Simulation summary

crystal, case, functional, remark, result
rutile vanadium(IV) oxide(101), "top layer O, then V", r²SCAN, -, specific surface energy 0.96 J/m2
zircon-type hafnium(IV) silicate, vacancy–H complex (v_Hf–H_i), PBE0, the host may rearrange around v_Hf–H_i(+1), (+1/-1) CTL above the VBM 1.76 eV